Computed values

At the r²SCAN+rVV10 level, W on Mo's site in free-standing monolayer MoS2 (2H) under 2% biaxial compression (remark: a lower bound, as the guest's own compounds aren't counted; not checked against measurements) shows an E_f (q = 0, Mo-rich, μ_W = μ(bcc W)) of 0.21 eV and an E_f (q = 0, S-rich, μ_W = μ(bcc W)) of -2.52 eV.

According to r²SCAN+rVV10, freestanding monolayer 2H-WSe₂ with NH₃ at the Se site (remark: the same atoms are lower as another defect; not checked against measurements) has a formation energy when neutral (from N2 gas, H2 gas and solid Se) of 1.72 eV.

According to r²SCAN+rVV10, Ru_W–H_ad complex in free-standing monolayer 2H-WS₂ (remark: a lower bound, as the guest's own compounds aren't counted; not checked against measurements) has a formation energy in the neutral charge state (W-rich limit, μ_Ru from hcp Ru, μ_H from H₂ gas) of 3.10 eV and a formation energy in the neutral charge state (S-rich limit, μ_Ru from hcp Ru, μ_H from H₂ gas) of 0.55 eV.